Within r²SCAN+rVV10, the ligand transfer O* + SF4 → O-SF3* + F*, which hands F to a top In atom (originally bonded to 5 O) on pristine bixbyite In2O3(111) surface (lateral cell area of 1.78 nm²) is found to have a Bader charge on the reacting In atom in the transition state of 1.99 e, a Bader charge on the reacting O atom in the transition state of -1.19 e, a Bader charge on the reacting S atom in the transition state of 2.28 e and a Bader charge on the reacting F atom in the transition state of -0.65 e.
Within r²SCAN+rVV10, the reaction O-InMe2* + H2O + H2O → O-InMe(OH)* + CH4 + H2O (co-reactant's ligand exchange; following O-H* + InMe3 → O-InMe2* + CH4; the grafted In is bonded to one O and one OH of the surface) on α-cristobalite SiO2(101) terminated by 4.9 non-geminal single silanol groups per nm² (1.63 nm² slab cell) is found to have a Bader charge on the reacting In atom in the transition state of 1.60 e and a Bader charge on the reacting C atom in the transition state of -0.50 e.